DFT (PBEsol) run on Cu6AlGe in Pmm2, on the lattice of Cu6AlSn finished: average nearest-neighbor distance ⟨d_NN⟩ = 2.606 angstrom, mean distance between the germanium site and the 12 closest atoms = 2.636 angstrom
DFT (PBE) run on In3GaAl2Sb6 in P-4m2, +2% biaxial strain in the (001) plane (remark: doubtful: the gap is so narrow that the bands may be crossed or inverted) finished: theoretical band gap E_g = 0.1 eV
DFT (PBE) run on tetragonal PbTiO₃, -2% (110) biaxial strain (remark: doubtful: it relaxed to a cell whose proportions differ from the given one's by over 8%) finished: theoretical min. direct gap = 2.750 eV
DFT (PBEsol) run on monoclinic ordered Ba₀.₅Ca₀.₅Sb₂ in Pm finished: formation energy = -0.7 eV/atom
DFT (PBE) run on monoclinic Ca₂VN₃ in C2/c finished: theoretical band gap E_g = 1.7 eV
DFT (PBE) run on trigonal ordered In₀.₅Ga₀.₅P in P3m1, (0001) biaxial strain, ε_∥ = +1.6%, ε_⊥ = 0 finished: average nearest-neighbor distance ⟨d_NN⟩ = 2.459 angstrom, minimum distance from P to its nearest neighbors = 2.401 angstrom, distance from phosphorus to the furthest atom in its first coordination sphere = 2.596 angstrom
EAM (force field) run on Fe2Co3Pt3 in P4mm, +1% uniaxial strain along [100], other dimensions held finished: energy difference ΔE with respect to the unstrained lattice = 1.122 meV/atom, uniaxial stress (tension positive) = 2.888 GPa
DFT (PBE) run on orthorhombic ordered InP₀.₄As₀.₆ in Imm2, +2% (010) biaxial strain finished: energy difference ΔE with respect to the unstrained lattice = 7.173 meV/atom, half-trace of the in-plane stress tensor (compression negative) = 1.996 GPa
DFT (PBEsol) run on ScSbSeTe₂, 2D form, -2.4% in-plane biaxial strain finished: average nearest-neighbor distance ⟨d_NN⟩ = 2.847 angstrom, vertical distance between the top and bottom atoms = 6.993 angstrom, minimum distance from Se to its nearest neighbors = 2.819 angstrom, distance from selenium to the furthest atom in its first coordination sphere = 2.997 angstrom
DFT (PBEsol) run on B3P2As in I-4m2, +1% uniaxial strain along [100] finished: conduction-band effective mass = 0.32 mₑ
DFT (PBE) run on magnetite (Fe3O4) in Fd-3m, +1.2% uniaxial strain along [111] (remark: not the ground state) finished: mean density of states in a window of roughly ±0.4 eV centred on E_F = 0.956 states/eV per atom, spin polarization near the Fermi level = -32.50 %, maximum spin magnetic moment on a single atom = 3.886 μ_B, energy difference ΔE with respect to the unstrained lattice = 0.692 meV/atom, uniaxial stress (tension positive) = 1.977 GPa; vs measured: unstrained Fe3O4 (Fd-3m): ordered moment 3.82 μB (single crystal, for Fe, 298 K, A (tetrahedral) site, 1.2% Ti, room temperature uncertain)
RPBE+D3 run on tetragonal ordered AlAs₀.₅Sb₀.₅ in P4̄m2, in the unit cell of Ga₂AsSb finished: softest optical mode frequency at q = 0 (negative if unstable) = 78.96 cm-1
DFT (PBE) run on cubic CsKTeCl₆ in F4̄3m finished: harmonic average of the effective mass of holes over crystal directions = 2.395 mₑ
SevenNet-0 (machine-learned potential) run on orthorhombic ordered Ba₀.₅Sr₀.₅RuO₃ in Amm2 (remark: without LO-TO splitting) finished: maximum zone-center phonon frequency (no LO-TO splitting) = 460 cm-1
DFT (PBEsol) run on orthorhombic ordered Cd₀.₅Hg₀.₅Se₀.₅Te₀.₅ in Pmm2, [001], [010] shear strain component = +3.6% finished: energy difference ΔE with respect to the unstrained lattice = 2.452 meV/atom, τ = 0.710 GPa
DFT (PBE) run on SnTe, 2D form, uniaxial strain of -0.75% in the sheet plane, transverse to the shortest primitive vector (remark: doubtful: the k-points may have missed a band edge, or a crossing of bands) finished: ionization potential = 4.1 eV